Calculated properties

crystal  space group  case  functional  result
orthorhombic YInMn2O7  Imma  -  r2SCAN+rVV10  ΔE_f -2.53 eV/atom
monoclinic ordered MnTa0.5Nb0.5O4  P2  -  r²SCAN  total magnetic moment per atom 0.67 μB per atom
monoclinic CBr3F3Ge  C2/m  under 2 GPa  optB88-vdW  calculated minimum direct band gap 3.179 eV
rhombohedral Hf2V3Co  R-3m  under 10 GPa  r²SCAN  calculated band gap E_g 0.00 eV